{"compound": "a shorted capacitor of polar (Pca21) ZrO2 (001) between Ti-ended TiN(111) electrodes", "system": "8 cation planes thick, rock-salt TiN strained to fit the film, abrupt single-domain model, polarization counted from cubic fluorite, with 1/2 O added and 1/2 H added for each outermost cation at its top interface", "method": "RPBE on r2SCAN+rVV10 geometries", "remark": "not checked against measurements", "energy of the up-polarized state relative to the down-polarized state [J m⁻²]": -0.28}
{"compound": "a shorted capacitor of polar (Pca21) Hf0.5Zr0.5O2 (001) between Ti-ended TiN(111) electrodes", "system": "8 cation planes thick, ordered alloy, rock-salt TiN strained to fit the film, abrupt single-domain model, polarization counted from cubic fluorite, with Al in place of the metal of the electrode's first plane at its top interface", "method": "PBEsol on r2SCAN+rVV10 geometries", "remark": "not checked against measurements", "energy of the up-polarized state relative to the down-polarized state [J m⁻²]": 0.20}